First-principles data

formula, system, functional, remark, result
"hydroxylated monoclinic HfO2(-111), with 2.3 terminal OH and 2.3 bridging OH per nm²", "surface O atom (bonded to 2 H and Hf; donating an H bond to O; 0.1 Å above the adsorbate-free surface's top heavy atom) beside reacted ZrCl4 (split into Cl3Zr (on Hf and O) and Cl (on Hf)), coverage 0.76 per nm²", r2SCAN ΔSCF on r2SCAN+rVV10 geometries, "its lab check passed, but had no case like this; other products may be lower", O 1s XPS peak position on a binding-energy scale zeroed at the adsorbate-free surface's vacuum level and calibrated with one measured line 538.75 eV; O 1s binding energy shift relative to the substrate peak 3.55 eV; initial-state term of ΔEB(O 1s) relative to the substrate line 1.70 eV; final-state component of the O 1s CLS (referenced to the substrate line) 1.85 eV
amorphous SiO₂ bearing 4.1 silicon-bound CH₃ groups per square nanometer, "surface O atom (bonded to Si, and to Hf of the adsorbate; 0.5 Å below the adsorbate-free surface's top heavy atom) beside reacted HfCl4 (split into Cl3Hf (on O) and Cl (on Si)), adsorbed at an areal density of 0.69/nm²", PBEsol ΔSCF on r2SCAN+rVV10 geometries, "its lab check passed, but had no case like this; one small patch, and a learned potential made the glass; other products may be lower", O 1s XPS peak position on a binding-energy scale zeroed at the adsorbate-free surface's vacuum level and calibrated with one measured line 536.75 eV; O 1s binding energy shift relative to the substrate peak -0.56 eV